Computed values

r²SCAN predicts that potassium dititanate (space group C2/m, no. 12) has an electron mass parallel to the b-axis of 1.5 mₑ and an electron effective mass along a of 2.5 mₑ.
r²SCAN+rVV10 gives C₁₃H₉IN₂O₆ (space group P-1, no. 2) a N 2p electron count per atom (filled states) of 2.6, a VBM-referenced center of mass of the occupied N 2p partial DOS of -7.00 eV, an I 5p electron count per atom (filled states) of 4.8 and a VBM-referenced center of mass of the occupied I 5p partial DOS of -1.27 eV.
r²SCAN predicts that Ti6BeSb2 (space group P-62m) has a ΔEf of -0.45 eV/atom.
r²SCAN predicts that CaRh₂Sn₄ (space group Pnma, no. 62) has a calculated energy gap including spin-orbit interaction of 0.00 eV.
r²SCAN predicts that Y₂PdPt₃Si₄ (space group P-4m2, no. 115) has a ΔEf of -1.14 eV/atom.
r²SCAN gives CaMgZn₂H₈ (space group P-3, no. 147) an electron effective mass for density of states calculations of 3.3 mₑ, an effective conduction band density of states (300 K) of 1.5e+20 cm⁻³, an energy separation to the next conduction band of 0.00 eV, a hole eff. mass of 1.2 mₑ, a hole density-of-states effective mass of 4.2 mₑ and a NV (300 K) of 2.1e+20 cm⁻³.
r²SCAN predicts that Sc₆Sn₂ON (space group Fm-3m, no. 225) has an O 2p electron count per atom (filled states) of 5.0, a centroid of the occupied O 2p PDOS (EF = 0) of -7.08 eV, a N 2p electron count per atom (filled states) of 4.2 and a centroid of the occupied N 2p PDOS (EF = 0) of -4.98 eV.
r²SCAN+SOC gives lead bromide iodide (space group P3m1, no. 156) a spin-splitting energy ΔE (VB) of 25 meV, an α (VB spin splitting) of 0.38 eV Å, a spin-splitting energy ΔE (CB) of 38 meV and a CB spin-splitting coefficient α of 0.65 eV Å.
r²SCAN+rVV10 gives TlAg₃MnSe₄ (space group P-43m, no. 215) an average volume per atom of 27.0 Å3/atom.
r²SCAN gives Ca2CoSbO6 (space group P21/m) a Néel temperature of 141 K, a T_ord (mean field) of 440 K, a magnon band width of 66 meV, a maximum magnon velocity of 37 km s⁻¹ and a minimum spin-wave velocity of 7.2 km s⁻¹.
r²SCAN gives La₃OS₂ (space group P-3m1, no. 164) a CIE 1976 lightness of 72, a CIELAB a* (+ red, − green) of 19, a b* value of 38 and a CIELAB chroma of 42.
r²SCAN+rVV10 gives Ba4Rh (space group Cmce) a nearest-neighbour Ba–Rh distance of 2.96 angstrom.
r²SCAN gives CeMgSbN (space group P4/nmm, no. 129) a valence-band hole effective mass within the ab plane of 0.38 mₑ and a c-axis hole mass mh,c of 0.91 mₑ.
r²SCAN+SOC predicts that Mg₂AuAlSe₄ (space group I-42m, no. 121) has a spin-splitting energy ΔE (VB) of 34 meV, a spin-splitting energy ΔE (CB) of 0.00 meV and a CB spin-splitting coefficient α of 0.09 eV Å.
r²SCAN+U predicts that manganese nitrate (space group Pa-3, no. 205) has a CBM effective mass of 7.20 mₑ.
r²SCAN gives Zr6O (space group P-31c) a CIE 1976 lightness of 81, a CIELAB a* (+ red, − green) of 0.00, a b* value of 1 and a CIELAB chroma of 1.
r²SCAN gives FePd₅ (space group P-62m, no. 189) an elastic constant C11 of 264 GPa, an elastic constant C12 of 158 GPa, an elastic constant C13 of 133 GPa, an elastic constant C33 of 289 GPa and an elastic constant C44 of 41.8 GPa.
r²SCAN gives CuCrTiS4 (space group P2) a Cu 3d electron count per atom (filled states) of 9.7, a VBM-referenced center of mass of the occupied Cu 3d partial DOS of -2.21 eV, a Cr 3d electron count per atom (filled states) of 4.8, a VBM-referenced center of mass of the occupied Cr 3d partial DOS of -2.66 eV, a Ti 3d electron count per atom (filled states) of 2.6 and a VBM-referenced center of mass of the occupied Ti 3d partial DOS of -3.50 eV.
r²SCAN predicts that Ti₄Mn₃Co (space group Pmmm, no. 47) has an average Ti Bader charge of 1.14 e, an average Mn Bader charge of -1.06 e and an average Co Bader charge of -1.39 e.
r²SCAN+U gives BaMnAlF₇ (space group C2/c, no. 15) an Al quadrupolar coupling magnitude of 2.64 MHz and a highest pure quadrupole resonance frequency of aluminum of 0.781 MHz.
r²SCAN+rVV10 predicts that antimony pentafluoride (space group I4/m, no. 87) has an average volume per atom of 13.2 Å3/atom.
HSE predicts that MgCr₂O₆ (space group Amm2, no. 38) has a calculated direct gap Eg^dir of 3.93 eV.
r²SCAN predicts that LiSrAmTeO₆ (space group Pc, no. 7) has a lithium electric field gradient (Vzz) of -0.032 ×10²¹ V/m², an EFG asymmetry (Li) of 0.45, a Li quadrupolar coupling magnitude of 0.031 MHz, a highest pure quadrupole resonance frequency of lithium of 0.016 MHz, a strontium electric field gradient (Vzz) of 5.63 ×10²¹ V/m² and an EFG asymmetry (Sr) of 0.60.
r²SCAN gives Sc4Co2Ru (space group R-3m) a cobalt electric field gradient (Vzz) of -0.26 ×10²¹ V/m², an EFG asymmetry (Co) of 0.00, a Co quadrupolar coupling magnitude of 2.69 MHz, a highest pure quadrupole resonance frequency of cobalt of 0.575 MHz, a ruthenium electric field gradient (Vzz) of 2.42 ×10²¹ V/m² and an EFG asymmetry (Ru) of 0.00.
r²SCAN+rVV10 predicts that MnTa₂Se₆ (space group C2/m, no. 12) has a fractional change in magnetic moment per fractional change in volume of 1.42 and a bulk modulus (K) of 31.9 GPa.
r²SCAN+rVV10 predicts that ordered MoSe₁.₅S₀.₅ (space group P-6m2, no. 187) has a Mo 4d electron count per atom (filled states) of 5.2, a VBM-referenced center of mass of the occupied Mo 4d partial DOS of -3.14 eV, a Se 4p electron count per atom (filled states) of 4.2, a VBM-referenced center of mass of the occupied Se 4p partial DOS of -3.45 eV, a S 3p electron count per atom (filled states) of 4.3 and a VBM-referenced center of mass of the occupied S 3p partial DOS of -4.11 eV.
HSE gives Eu₆NpO₁₂ (space group R-3, no. 148) a calculated electronic band gap of 3.22 eV.
r²SCAN gives Ni₂Pt₃ (space group P-1, no. 2) a nearest-neighbour Ni–Pt distance of 2.55 angstrom.
r²SCAN gives Rb₂NpTa₃O₁₂ (space group R-3m, no. 166) an energy separation between the two highest valence bands of 0.00 eV.
r²SCAN gives the 99Ru Mössbauer spectrum of Gd3Ru2Ge3 (space group Cmcm) a Ru Mössbauer shift δ (w.r.t. Ru metal) of -0.39 mm/s, an eQV_zz(Ru) of -0.41 mm/s, a ruthenium electric field gradient (Vzz) of -5.23 ×10²¹ V/m² and an EFG asymmetry (Ru) of 0.47.
r²SCAN+rVV10 predicts that K3HSe (space group Pm-3m) has an average volume per atom of 26.5 Å3/atom.
r²SCAN gives MgAg₈Al₂ (space group C2/m, no. 12) an average Bader volume per Mg atom of 6.2 Å³, an average Bader volume per Ag atom of 19.5 Å³ and an average Bader volume per Al atom of 11.5 Å³.